crystal; space group; system; functional; remark; result
SiO2 (amorphous, dried, strained and exposed Si, free OH: 1.4/nm²); -; Si atom (bonded to 3 H and N) of intact adsorbed SiH3(NiPr2), coverage 0.69 × 10¹⁴ cm⁻²; HSE06 ΔSCF on r2SCAN+rVV10 geometries; "its lab check passed, but had no case like this; one small patch, and a learned potential made the glass; the surface is metastable, as it has a lower form; at best metastable, as a reacted form is lower"; "BE(Si 2p3/2) relative to E_vac of the surface prior to adsorption (single-line experimental calibration) 107.40 eV; Si 2p3/2 binding energy shift relative to the substrate peak -1.45 eV"
amorphous In-Ga-Zn oxide (In:Ga:Zn = 2:2:1); -; "Zn atom (bonded to 4 O; 2.70 Å from the defect) at interstitial H (charge -1; as a hydroxyl; nearest metals Ga at 2.7 Å, Zn at 2.7 Å, In at 2.9 Å, In at 2.9 Å and In at 3.1 Å)"; r²SCAN; "not checked against measurements; a learned potential made the glass; metals trap two of the electrons, and in HSE06 such forms are almost never as stable as charge +1; without the cell's charged background, about 0.2 eV higher per unit of positive charge; with the core hole its sign may differ"; "initial-state Zn 1s core-level binding energy shift relative to the Zn average in the defect-free film 0.39 eV; Zn 1s binding energy shift without final-state effects, relative to the same atom in the absence of the defect 0.03 eV"
a 5-atom Sb cluster on bare TiN(111), ending in Ti; -; unreacted with the surface; r2SCAN+rVV10; "this method missed its lab check; a larger cell may hold a lower, longer shape; the program warned about an electronic state; the slab's magnetism may be an artefact; the heaped form may be barely stable, or a saddle"; energy of the heaped or upright form less the flat-lying form 4.98 eV
Mn/Cl/Si(100)-(2×1) (single Mn adatom, one Cl per dimer atom); -; -; GGA-PBEsol; "the same calculation in r2SCAN+rVV10 missed its lab check on barriers; the adatom is metastable, as it's lower once it enters or rearranges the surface; it may sink or react before it hops"; lowest hopping diffusion barrier 0.024 eV
unsupported 5-cation-layer HfO2 (111) slab cleaved from the monoclinic P21/c phase; -; 3 HCl adsorbed on each surface per 49 Å² cell; one-shot HSE06 on r2SCAN+rVV10 orbitals and geometries; not checked against measurements; "surface energy (mean of both faces, relative to the crystal and free HCl at 0 K) 0.17 J/m2; E − E_ref (ref.: bulk monoclinic P21/c with isolated HCl at 0 K) 52.9 meV per cation; integral adsorption energy per HCl, starting from the uncovered film (negative for exothermic uptake) -1.189 eV"
Hf0.5Zr0.5O2 (polar orthorhombic Pca2₁) doped with Tm on 18.8% of the cation sublattice and charge-balanced by vacancies on 4.69% of O sites; -; zero stress, single Hf13Zr13Tm6O61 SQS, single domain, axis 1 ∥ long axis, axis 3 ∥ P (fluorite reference); r2SCAN+rVV10; "not checked against measurements; the polar phase is strongly distorted"; "piezoelectric charge coefficient (d33) -1.1 pm/V; piezoelectric charge coefficient (d31) 1.7 pm/V; piezoelectric charge coefficient (d32) -2.0 pm/V; piezoelectric charge coefficient (d15) 3.6 pm/V; piezoelectric charge coefficient (d24) 10.8 pm/V; d33,f with in-plane substrate clamping, along c -1.32 pm/V"
the reaction Ni(iPr-dad)* → Ni(CH3CH(CH2)NCHCHNCH(CH3)CH3)* + H* on Ni-terminated δ-Ni2Si(100) (axes b < a < c); -; iPr-dad: 1,4-diisopropyl-1,4-diazabutadiene; rev-vdW-DF2; this method puts whole depositions too far uphill; ΔrE for separately adsorbed species 0.69 eV
[Ni(HO2)2(H2O)4] (solvent: water); -; "octahedral, triplet, ligand bound by 2 O, protonated at O ×2; ligand, in any protonation state: peroxide"; ωB97M-V/SMD//B3LYP-D4 with 12 explicit outer waters; -; total IAO charge on the outer water molecules -0.07 e
4H-SiC; P6_3mc, No. 186; Cu_Si defect, 4H, Si(h) site, neutral charge state, 3 unpaired electrons, defect concentration 1×10²⁰ cm⁻³, T = 300 K, RTA; r2SCAN + T-matrix and Boltzmann transport; "this method missed its lab check; leaves out scattering by the defect's spin or reorientation"; "phonon frequency at 50% cumulative lattice thermal conductivity 2.6 THz; phonon MFP at 50% thermal conductivity accumulation 1700 nm"
SiH2CH3(ads) → SiHCH3(ads) + H(ads) on Si-terminated TaSi2(10-12); -; -; r2SCAN+rVV10//rev-vdW-DF2; "the same calculation in rev-vdW-DF2 missed its lab check; further bonds break past the saddle"; ETS − EIS, with the adsorbed reactant as initial state 0.05 eV
anatase TiO2 co-doped with 2 Al on Ti and 2 F on O sites per 8 formula units; -; energetically most favorable arrangement found, stress-free cell (P2221), referred to ideal anatase axes with a ≤ b, mechanically clamped single-domain response at 0 K; GGA-PBEsol; the same calculation in r2SCAN+rVV10 missed its lab check; "average static dielectric constant 31.9; εa(0) 40.3; static permittivity εb 40.3; c-axis static dielectric constant 15.0"
C3H6NO2⁻ binding to [In(H2O)6]³⁺ in water (giving [In(C3H7NO2)(OH)(H2O)4]²⁺ + H2O); -; ligand, in any protonation state: β-alaninate; ωB97M-V/SMD//B3LYP-D4 with 12 explicit outer waters; "this method missed its lab check; the method's mean absolute error on like measurements is 1.8 log units"; "log10 K_assoc at T = 25 °C 9.6; standard molar Gibbs energy of reaction at 25 °C -55.0 kJ mol⁻¹"